Computed values

Calculations on ScVGe₂Si₂ [Amm2] with MACE-MPA-0 (machine-learned potential) yield a min. optical phonon freq. at Γ (imag. as negative) of 95.39 1/cm.
Calculations on In₂SeS [R3m] with SevenNet-0+D3(BJ) (machine-learned potential) yield a min. optical phonon freq. at Γ (imag. as negative) of 29.79 1/cm.
With MACE-MPA-0 (machine-learned potential), we obtain for BeVMn [Ama2] a min. optical phonon freq. at Γ (imag. as negative) of 77.67 1/cm.
Calculations on CdHgZnTe3 [P3m1] with PBEsol yield a min. optical phonon freq. at Γ (imag. as negative) of 22.65 1/cm.
Calculations on InTiF₄ [P4̄3m] with SevenNet-0 (machine-learned potential) yield a min. optical phonon freq. at Γ (imag. as negative) of 32.70 1/cm.
With MACE-MPA-0+D3(BJ) (machine-learned potential), we obtain for In₃Ga₃Se₅Te [Cm] a min. optical phonon freq. at Γ (imag. as negative) of 45.06 1/cm.
Calculations on WRuO₄ [Cmmm] with PET-OMAD-S (machine-learned potential) yield a min. optical phonon freq. at Γ (imag. as negative) of 58.25 1/cm.
Calculations on In₄AlP₃As₂ [R3m] with PBEsol yield a min. optical phonon freq. at Γ (imag. as negative) of 33.34 1/cm.